DFT results

Hf_V in B2 RuV [Pm-3m] (site fraction 1/16) was studied in HISS, where its N(E) within ~0.4 eV of E_F equals 0.859 states/eV per atom.
full-Heusler AuBa2Sb was studied in PBEsol, where its bulk modulus B equals 37 GPa.
Mn_Zn in wurtzite zinc selenide (site fraction 1/18) was studied in r²SCAN, where its lattice parameter along the a axis equals 4.008 Å, its unit-cell edge length c equals 6.584 Å, its mean dopant-site bond length (CN = 4) equals 2.519 Å and its volumetric strain based on volume per atom equals 0.628 %.
The (100) surface plane of GaIr2Ca2 [Immm] (d_slab = 4.0 Å) was studied in LDA, where its N(E) within ~0.2 eV of E_F equals 0.966 states/eV per atom.
Within r²SCAN+D3(BJ), Br_S (site 5 of 6) in anorpiment (arsenic trisulfide) (site fraction 1/24) is found to have a lattice parameter along the a axis of 5.779 Å, a b lattice parameter of 8.793 Å, a unit-cell edge length c of 10.52 Å, a mean dopant-site bond length (CN = 2) of 2.886 Å and a volumetric strain based on volume per atom of 1.250 %.
Within LDA, ScNi2Sb [Fm-3m] is found to have a N(E) within ~0.2 eV of E_F of 0.469 states/eV per atom and a ⟨v_F⟩ of 3.731 10⁵ m/s.
A (001) film of CrW (around 13 Å thick, {110} surface in the parent cubic setting, substitutional Ti on the outermost Cr sites) was studied in r²SCAN, where its N(E) within ~0.2 eV of E_F equals 0.679 states/eV per atom.
Within HISS, a (111) film of Ir3Rh (about 9 Å thick) is found to have a calculated band gap of 0.00 eV.